DFT results

crystal & space group & theory & remark & mixing energy relative to ScAgGa and ScAgAl in the P6̄m2 structure [meV per atom] \\
\hline
ordered ScAgAl₀.₅Ga₀.₅ & Amm2 & DFT (LDA) & doubtful: it includes the strain energy of another functional's geometry & -2.055 \\